First-principles data

C13H11ClN2OPt (space group P-1) was studied in r²SCAN+rVV10, where its mean Bader basin volume (N) equals 10.9 Å³, its mean Bader basin volume (H) equals 6.5 Å³, its mean Bader basin volume (Pt) equals 21.2 Å³, its mean Bader basin volume (C) equals 9.7 Å³, its mean Bader basin volume (O) equals 14.3 Å³ and its mean Bader basin volume (Cl) equals 31.8 Å³.

Within r²SCAN+rVV10 shifted to the HSE06 gap, TlTmTe2 (space group R-3m) is found to have a refractive index at 589 nm (across c) of 3.33 and a refractive index at 589 nm (along c) of 3.44.